Computed values

DFT-r2SCAN gives BaRu2Ge2 (Fddd) a shear elastic modulus of 39 GPa and an elastic modulus (E) of 104 GPa.

DFT-r2SCAN gives NbZn2Al (P4/mmm) a shear elastic modulus of 93 GPa and an elastic modulus (E) of 227 GPa.

r²SCAN+rVV10 gives Ag2ZnSnTe3S (Cm) a shear elastic modulus of 15 GPa and an elastic modulus (E) of 41 GPa.

r²SCAN+rVV10 predicts that Ca8N5 (F-43m) has a shear elastic modulus of 25 GPa and an elastic modulus (E) of 67 GPa.

DFT-r2SCAN predicts that AgTaN2 (I-42d) has a shear elastic modulus of 29 GPa and an elastic modulus (E) of 80 GPa.

r²SCAN+rVV10 gives CdSnSb2 (I-42d) a shear elastic modulus of 20 GPa and an elastic modulus (E) of 52 GPa.

r²SCAN+rVV10 predicts that RbLaS4 (P4/nbm) has a shear elastic modulus of 22 GPa and an elastic modulus (E) of 56 GPa.

DFT-r2SCAN predicts that MgPt2Ge (P6_3/mmc) has a shear elastic modulus of 47 GPa and an elastic modulus (E) of 127 GPa.

DFT-r2SCAN predicts that TaRuPd2 (P4/mmm) has a shear elastic modulus of 122 GPa and an elastic modulus (E) of 315 GPa.

r²SCAN+rVV10 predicts that LiGe (I41/a) has a shear elastic modulus of 28 GPa and an elastic modulus (E) of 70 GPa.

DFT-r2SCAN predicts that MoBe12 (I4/mmm) has a shear elastic modulus of 164 GPa and an elastic modulus (E) of 357 GPa. As measured, MoBe12 (phase not stated) has a Young's modulus of 103.46 GPa (polycrystal, 1533 K, pressed, 95.8% dense).

DFT-r2SCAN gives Sr7MgRu8F48 (P1) a shear elastic modulus of 19 GPa and an elastic modulus (E) of 47 GPa.

DFT-r2SCAN gives Ba7Sr8YO2(O2)15 (P1) a shear elastic modulus of 35 GPa and an elastic modulus (E) of 92 GPa.

r²SCAN+U gives Ba15LaCu8O24 (C2) a shear elastic modulus of 40 GPa and an elastic modulus (E) of 104 GPa.

r²SCAN+rVV10 predicts that SbAs3Te6 (P2_1/m) has a shear elastic modulus of 17 GPa and an elastic modulus (E) of 41 GPa.

r²SCAN+rVV10 predicts that corundum-type Mg4Ta2O9 has a shear elastic modulus of 87 GPa and an elastic modulus (E) of 223 GPa.